Compound & System & Theory & Remark & Binding energy against the free atom (positive if bound) [eV] \\
\hline
single Ni atom adsorbed on Mo(110) precovered with a (2×1) half monolayer of O in threefold hollows & incl. any reaction with the surface & r2SCAN+rVV10 & this method missed its lab check; it reacts with the surface, and a lower structure may well be missing & 3.62 \\